With r²SCAN on r²SCAN+rVV10 geometries, we obtain for the adsorbed product of the step Y-O-H* + HfCl4 → Y-O-HfCl3* + HCl (earlier: YCp3 binds at O-H and loses Cp as CpH, then H2O replaces the grafted group's Cp with OH, releasing CpH (twice)) on α-cristobalite SiO2(101) with 4.9 single silanols per nm² (coverage 0.61 per nm²) (remark: one OH had gained or lost an atom beforehand, which the equation doesn't show; the product may have lower forms) a ΔVL on adsorption with respect to the adsorbate-free substrate of 0.02 eV.
Calculations on reacted SiMe3(OMe) (split into C3H9Si (on O) and CH3O (on Hf)) on monoclinic HfO₂(1̄11) hydroxylated to 2.3 bridged and 2.3 terminal OH groups/nm² (areal coverage of 0.76 per square nanometer) with r²SCAN on r²SCAN+rVV10 geometries (remark: other products may be lower) yield a ΔVL on adsorption with respect to the adsorbate-free substrate of -0.54 eV.
With r²SCAN on r²SCAN+rVV10 geometries, we obtain for reacted SiMe3(OMe) (split into C3H9OSi (on Al and O) and CH3 (on Al)) on bare α-Al2O3(0001) (coverage 0.73 per nm²) (remark: other products may be lower) a ΔVL on adsorption with respect to the adsorbate-free substrate of -0.34 eV.
Calculations on the adsorbed product of the step SiMe3(NMe2) → SiMe3* + NMe2* on adsorbate-free wurtzite-type ZnO(101̄0) (areal coverage of 0.75 per square nanometer) with r²SCAN on r²SCAN+rVV10 geometries (remark: the product may have lower forms) yield a ΔVL on adsorption with respect to the adsorbate-free substrate of -0.65 eV.
With r²SCAN on r²SCAN+rVV10 geometries, we obtain for intact adsorbed GaEt3 on a-InGaZnO₄ functionalized with OH at 6.9 groups/nm² (areal coverage of 0.86 per square nanometer) (remark: one small patch, and a learned potential made the glass; the surface is metastable, as it has a lower form) a ΔVL on adsorption with respect to the adsorbate-free substrate of 0.25 eV.
With r²SCAN on r²SCAN+rVV10 geometries, we obtain for reacted HBr (split into Br (on Si) and H (on Si)) on bare Si(100) slab with p(2×2) dimer buckling (areal coverage of 0.85 per square nanometer) (remark: other products may be lower) a ΔVL on adsorption with respect to the adsorbate-free substrate of 0.06 eV.
With r²SCAN on r²SCAN+rVV10 geometries, we obtain for intact adsorbed TaCl5 on (0001)-oriented β-Si₃N₄ with surface concentrations of 6.0 × 10¹⁴ NH₂/cm² and 6.0 × 10¹⁴ NH/cm² (areal coverage of 0.67 per square nanometer) (remark: a bond of the surface opens) a ΔVL on adsorption with respect to the adsorbate-free substrate of 2.13 eV.
With r²SCAN on r²SCAN+rVV10 geometries, we obtain for the adsorbed product of the step O-H* + MoO2Cl2 → O-MoO2Cl* + HCl on Ge(100)-(2×1):H,OH with one of each on every dimer and all OH along the same edge of the row (areal coverage of 0.78 per square nanometer) (remark: the product may have lower forms) a ΔVL on adsorption with respect to the adsorbate-free substrate of 0.44 eV.
Calculations on reacted SiH2Cl2 (split into SiH2 (on O) and 2 × Cl (on Zr)) on hydroxylated (1̄11) face of monoclinic-phase ZrO₂ bearing 4.5 bridging OH groups per square nanometer (areal coverage of 0.75 per square nanometer) with r²SCAN on r²SCAN+rVV10 geometries (remark: other products may be lower) yield a ΔVL on adsorption with respect to the adsorbate-free substrate of 0.64 eV.
Calculations on the adsorbed product of the step O-H* + MoO2Cl2 → O-MoO2Cl* + HCl on hexagonal La₂O₃(0001) hydroxylated to 10.0 OH groups/nm² (areal coverage of 0.83 per square nanometer) with r²SCAN on r²SCAN+rVV10 geometries (remark: one of several forms of this termination; the surface is metastable, as it has a lower form; the product may have lower forms) yield a ΔVL on adsorption with respect to the adsorbate-free substrate of 1.28 eV.
Calculations on intact adsorbed AlCl3 on clean (100) surface of MgO (areal coverage of 0.71 per square nanometer) with r²SCAN on r²SCAN+rVV10 geometries yield a ΔVL on adsorption with respect to the adsorbate-free substrate of 1.00 eV.
With r²SCAN on r²SCAN+rVV10 geometries, we obtain for intact adsorbed NF3 on clean (101̄0) surface of AlN (areal coverage of 1.08 per square nanometer) (remark: at best metastable, as a reacted form is lower) a ΔVL on adsorption with respect to the adsorbate-free substrate of -0.38 eV.